Calculated properties

At the DFT-PBEsol level, the (11$\bar{2}$0) face of O3-LiMoO$_2$ (5.5 Å thick film) (remark: doubtful: the gap is so narrow that the bands may be crossed or inverted) shows a computed smallest direct gap of 0.160 eV.
At the DFT-r2SCAN level, the (10$\bar{1}$0) face of Pd$_3$PtTe$_4$ (space group P$\bar{3}$m1) (3.6 Å thick film) (remark: doubtful: it includes the strain energy of another functional's geometry) shows a surface energy of 0.3 J/m2.
At the DFT-PBE level, CsK (space group P4/mmm) shows a density of states within about 0.2 eV of the Fermi level of 0.879 states/eV per atom and a mean Fermi velocity of 5.226 10⁵ m/s.
According to PET-OMAD-S (machine-learned potential), GaP has a bulk modulus of 78 GPa. In experiments on it, the bulk modulus is 88.7 GPa (zincblende).